Simulation summary

formula, case, functional, remark, "Gibbs energy of the intermediate relative to the separated reactants (adduct, 25 °C) [kJ/mol]"
aqueous cleavage of the Si-Cl bond of Si(SiH3)3-Cl (a cluster model of silicon after a halogen's etch) by HO2⁻ (keeping its O-O bond), "3 extra explicit H2O, [etchant] = 1 M, associative pathway", ωB97M-V/C-PCM//B3LYP-D4, this method missed its lab check, -73.9